DFT results

SrMg$_2$As$_2$ [No. 164] by PBEsol's bands and phonons, by Fröhlich's formula => Fröhlich coupling α of the more strongly coupled carrier 0.7
CsLiHfO$_3$ [No. 63] by r²SCAN+rVV10 => magnetic moment 0.0 μB per atom
NpGeSi [No. 9] by r2SCAN meta-GGA => volume 20 Å³ per atom
SrSi$_6$N$_8$ [No. 44] by HSE06 hybrid DFT => theoretical least direct gap 4.87 eV
rhombohedral K$_2$Sn$_2$O$_3$ [No. 166] by HSE06 hybrid DFT => theoretical least direct gap 1.73 eV
Cr3Si-type Ta$_3$Pt by r2SCAN meta-GGA => density 17.80 g/cm³, cohesive energy 7.85 eV/atom, states at Fermi level 1.23 per eV per atom
CsLiWO$_4$ [No. 82] by r2SCAN meta-GGA => theoretical band gap 5.3 eV
Tl2Ge(BO3)2 [R-3m] by r2SCAN meta-GGA => magnetic moment 0.0 μB per atom
Li$_4$Fe$_5$(PO$_4$)$_6$ [No. 2] by r²SCAN+U => largest atomic moment 4.01 μB
TiPtCu [No. 107] by r2SCAN meta-GGA => density 11.80 g/cm³, cohesive energy 5.44 eV/atom, states at Fermi level 0.48 per eV per atom
Cs$_2$AgSbI$_6$ double perovskite by r2SCAN meta-GGA => magnetic moment 0.0 μB per atom
K2OsI6 [P4/mnc, #128] by r²SCAN+rVV10 => largest atomic moment 1.29 μB, magnetisation 0.00 T
MgAl$_2$Se$_4$ [No. 156] by HSEsol => volume 23 Å³ per atom
half-Heusler HfCoSb [F-43m] by r2SCAN meta-GGA => density 10.89 g/cm³, energy above competing phases -258 meV/atom, cohesive energy 5.24 eV/atom
half-Heusler HfIrAs by r2SCAN meta-GGA => volume 19 Å³ per atom
RbLiFe2O4 [P-62c] by r2SCAN meta-GGA => magnetic moment 0.0 μB per atom
CsInSn2S6 [P-31m] by r²SCAN+rVV10 => formation energy -0.8 eV per atom
Y$_3$O$_3$BrCl$_2$ [No. 59] by HSE06 hybrid DFT => theoretical least direct gap 6.13 eV
CuB6S3 [F4132, #210] by r²SCANh => formation energy -0.3 eV per atom
Sr$_3$VN$_3$ [No. 63] by r²SCAN+rVV10 => magnetic moment 0.0 μB per atom
RbGd$_2$CuSe$_4$ [No. 63] by r2SCAN meta-GGA => density 6.01 g/cm³, energy above competing phases -32 meV/atom, cohesive energy 4.59 eV/atom
BaAu$_2$F$_8$ [No. 2] by r2SCAN meta-GGA => density 5.81 g/cm³, cohesive energy 3.51 eV/atom
Bi$_3$O$_2$Cl$_2$F$_3$ [No. 2], (101) facet by r²SCAN+rVV10 => surface energy 0.4 J/m²
TlLuTe2 [R-3m] by r²SCAN+rVV10 => volume 33 Å³ per atom